Simulation summary

* HfSi3O8 (C2/m, monoclinic): DFT-LDA average Hf-site bond length (6 nearest neighbors) 2.021 Å
* CdHfSi2O7 (C2, monoclinic): DFT (PBEsol) average Hf-site bond length (6 nearest neighbors) 2.069 Å